rhombohedral LaAlO3 (space group R-3c), F on O's site, charge +1, atom: O with 2 Al at 1.82 to 1.89 Å and 4 La at 2.53 to 2.88 Å, 3.8 Å from the defect by HSE06 ΔSCF on r2SCAN geometries (remark: such values missed their lab check) → E_B(O 1s) − E_B(O 1s, perfect crystal) 0.35 eV
In2O3 with an amorphous structure, hydroxyl's O at interstitial H (charge -1; with two electrons trapped on metals) by r2SCAN ΔSCF (remark: a learned potential made the glass; without the cell's charged background, about 0.2 eV higher per unit of positive charge; most sites may ionize in a larger cell; some sites aren't minima in HSE06; most sites include a lasting rearrangement of the glass; most sites are probably less stable than at charge +1) → average O 1s chemical shift from the mean oxygen binding energy in the defect-free film (16 sites) 1.31 eV, O 1s core-level shift (CLS) from the mean O 1s BE of the defect-free film, minimum across 16 sites 0.92 eV, XPS binding-energy shift of O 1s from the oxygen average in the defect-free film (highest value among 16 sites) 1.76 eV
low-density amorphous InGaZnO4 (5.24 g/cm³), O atom (neighbours Zn at 1.84 Å (which has 4 O), In at 2.09 Å (5 O), In at 2.14 Å (5 O); 2.79 Å from the defect) at an O vacancy (charge +2; the missing O was bonded to 1 Ga and 3 Zn; nearest metals Zn at 1.8 Å, Ga at 2.0 Å, Zn at 2.8 Å, Zn at 2.8 Å and In at 3.5 Å) by HSE06 ΔSCF on r2SCAN geometries (remark: not checked against measurements; a learned potential made the glass; includes a lasting rearrangement of the glass; without the cell's charged background, about 0.2 eV higher per unit of positive charge) → O 1s chemical shift in binding energy, referenced to the average of all O sites in the defect-free film -0.30 eV
crystalline Si(110) with a nitrided SiO2 overlayer, O atom (bonded to 2 Si at 1.64 to 1.65 Å with an angle of 127°; 6.1 Å into the amorphous SiO2 from the interface) in a stack by r2SCAN ΔSCF on HSE06 geometries (remark: atoms' shifts narrowly missed their lab check; one small model of the interface) → O 1s XPS peak shift towards higher binding energy from the average position inside the amorphous SiO2 0.03 eV